| Compound | Symmetry | Case | Theory | A_iso(¹³C) [MHz] | Anisotropic ¹³C HFC A_aniso (A∥ = A_iso + 2A_aniso) [MHz] | Site spin magnetisation (Voronoi-cell integration) [electrons] | PAW-sphere s spin population of the atom [electrons] | p-orbital spin population in the atom's PAW sphere [electrons] |
|---|---|---|---|---|---|---|---|---|
| alpha-aluminum(III) oxide | R-3c, #167 | C_Al-F_O, charge +1, spin 1/2, about C1 symmetry, nucleus: C with 3 O at 1.39 to 1.40 Å, part of the defect and with the most spin | DFT-HSE06 | 386 | 80.1 | 0.676 | 0.063 | 0.398 |